Sc2SbTe (space group R-3m, #166) by DFT (LDA) -> DOS near E_F (about ±0.4 eV) 0.550 states/eV per atom
In6GaAs7 (space group Cm, #8), In-site Al (Al_In) (site 6 of 6), 1 in 18 by DFT (r2SCAN) -> calculated ε(lowest unoccupied) − ε(highest occupied) 0.102 eV
HfFe5B2 (space group Immm, #71), neutral B monovacancy (V_B), 24-atom cell by DFT (PBEsol) -> mean outward NN displacement Δr around the defect -0.002 Å, displacement d_max of the most displaced host atom 0.162 Å
Cu2CdSiSSe3 (space group Cm, #8) by DFT (PBEsol) -> lowest zone-center optical phonon frequency (negative if imaginary) 46.42 1/cm
Ca3LaGe2 (space group Pmc2_1, #26) by DFT (r2SCAN) -> E_form -0.69 eV per atom
Ca2Au3Zn6 (space group P31m, #157), neutral Au monovacancy (V_Au), 33-atom cell, from the pure elements by r²SCAN+SOC (remark: doubtful: it includes the strain energy of another functional's geometry) -> E_form 1.55 eV
Pb2Sn4Se5Te (space group P3m1, #156), Sn-site Sb (Sb_Sn) (site 2 of 4), 1 in 12 by PET-OMat-S (machine-learned potential) -> ΔE_sub 0.77 eV
CaRhF6 (space group R-3, #148) by DFT (r2SCAN) -> cell length a 5.246 Å, unit-cell edge length c 14.64 Å